Calculated properties

With DFT (r2SCAN), we obtain for Pt on Al's site in Ga7AlAs8 (F-43m) (an ordered alloy) (remark: this charge state isn't settled) a Bader charge of the Pt atom in charge state +1 of -0.36 e.

With harmonic transition-state theory on RPBE//rev-vdW-DF2, we obtain for the breakdown of surface-bound Al(C$_2$H$_5$)$_3$ to adsorbed Al(C$_2$H$_5$)$_2$ and C$_2$H$_5$ fragments on Al-terminated θ-CuAl$_2$(001) precovered with 6.2 × 10¹⁴ I atoms/cm² (1.46 nm² cell) (remark: may be too fast, as any rise to the separated fragments isn't counted; the reactant is unbound in this method, so this means little) a log10(k$_f$/s⁻¹) at 200 °C of -9.7, a log10(k$_f$/s⁻¹) at 300 °C of -6.2 and a log10(k$_f$/s⁻¹) at 400 °C of -3.7.

With DFT (r2SCAN), we obtain for a Zn atom (bonded to 4 O; 2.58 Å from the defect) at interstitial H (charge +1; as a hydroxyl; nearest metals Zn at 2.4 Å, Zn at 2.5 Å, Zn at 2.6 Å, Zn at 2.6 Å and Ga at 2.8 Å) in amorphous ternary oxide containing gallium and zinc in a mole ratio of 1 to 5 (remark: such values missed their lab check; a learned potential made the glass) a ⁶⁷Zn quadrupole coupling constant (C_Q) of -17.1 MHz and an EFG tensor asymmetry of 0.84.

Calculations on O on As's site next to Te on As's site in zinc-blende GaAs (F-43m) (charge +1, spin 1/2, about C1 symmetry, nucleus: Ga with 1 O at 1.97 Å, 2 As at 2.44 to 2.48 Å and 1 Te at 2.74 Å, 3.84 Å from the atom with the most spin) with PBEsol on HSE06 geometries (remark: this charge is never the stable one) yield a ∫(ρ↑ − ρ↓) dV over the atom's Voronoi cell of 0.041 electrons.

With LAK on r²SCAN geometries, we obtain for a Ga atom (bonded to 5 O at 1.88 to 1.96 Å) in amorphous ternary oxide containing gallium and zinc in a mole ratio of 2 to 1 (defect-free, quenched sample 8) (remark: such values missed their lab check; a learned potential made the glass) a ⁷¹Ga quadrupole coupling constant (C_Q) of -16.3 MHz.

Calculations on intact adsorbed hexafluoroacetylacetone (enol) on amorphous HfO2 with 6.7 F per nm² (coverage 0.84 per nm²) with r²SCAN on r²SCAN+rVV10 geometries (remark: one small patch, and a learned potential made the glass; the surface is metastable, as it has a lower form; a bond of the surface opens) yield a vacuum level with the adsorbate relative to that of the adsorbate-free surface of 0.25 eV.

With optB88-vdW//rev-vdW-DF2, we obtain for CCOH* → CCO* + H* on Ir(100) (remark: the same calculation in rev-vdW-DF2 missed its lab check) an activation energy (E$_a$) relative to the adsorbed reactant state of 1.17 eV.

With hybrid DFT (HSE06), we obtain for a S$_\text{N}$-Fe$_\text{Ga}$ pair in GaN (gallium(III) nitride) (charge 0, spin 2, about Cs symmetry, nucleus: Ga with 4 N at 1.90 to 1.97 Å, 3.27 Å from the atom with the most spin, mean of 2 alike) (remark: the isotropic part lacks core polarization) a gallium-69 hyperfine parameter along the principal axis of weakest coupling of 7.70 MHz, a ⁶⁹Ga A-tensor eigenvalue of intermediate magnitude of 8.56 MHz and a largest-magnitude principal value of the ⁶⁹Ga hyperfine tensor of 10.3 MHz.

With hybrid DFT (HSE06), we obtain for a Ge dangling bond (backed by two O and one Ge) with B in place of the Ge near the interface of GeO2 on Ge(001) (model 2) (1.2 Å into the amorphous GeO2 from interface 1) (remark: one site in one model) a total spin magnetic moment (q = 0) of 0.00 Bohr magnetons, a length of the shortest bond formed by the B atom, with O, charge state 0 of 1.334 Å and an IAO-based partial atomic charge on B at total charge 0 of 0.40 e.

Calculations on the reaction Zr(NEtMe)4 → Zr(NEtMe)3* + NEtMe* (dissociative adsorption) on bare Si(100), with buckled dimers (p(2×2)) (1.18 nm² cell) with HSE06-D3(BJ)//r²SCAN+rVV10 (remark: r2SCAN+rVV10 missed its lab check on barriers; a higher saddle may lie on the way; crowded by its periodic images; the saddle covers only a later part of the step) yield a forward barrier from the adsorbed state of 1.32 eV and a relative energy of the TS (separated reactants = 0) of -3.12 eV.

Calculations on the PtS$_2$/Al$_2$Te$_3$ heterobilayer with polar α-In$_2$Se$_3$-type Al$_2$Te$_3$ (2×2 on √3×√3 cells, rotated by 30°, the polar layer strained to fit, the polar layer's dipole away from PtS2, which lies on its sixfold side) with optB86b-vdW (remark: not checked against measurements) yield an E$_{CBM}$(PtS$_2$) − E$_{CBM}$(polar layer) of 0.296 eV and a conduction band minimum of PtS$_2$ relative to the vacuum level below the polar layer of -3.256 eV.

Calculations on gaseous InBr2I (name: dibromoiodoindium) with binary-encounter-Bethe (BEB) theory on G0W0 levels//ωB97X-D3(BJ) (remark: not checked against measurements) yield a Maxwell-averaged electron ionisation rate coefficient ⟨σv⟩ at T$_e$ = 2 eV of 6.4e-16 m³/s, a Maxwell-averaged electron ionisation rate coefficient ⟨σv⟩ at T$_e$ = 3 eV of 5.2e-15 m³/s, a Maxwell-averaged electron ionisation rate coefficient ⟨σv⟩ at T$_e$ = 5 eV of 3.2e-14 m³/s and a Maxwell-averaged electron ionisation rate coefficient ⟨σv⟩ at T$_e$ = 10 eV of 1.5e-13 m³/s.